Computed values

Compound, Space group, Functional, Electron effective mass [m_e]
La2NiSnO6, "P2_1/c, #14", r2SCAN+U, 2.40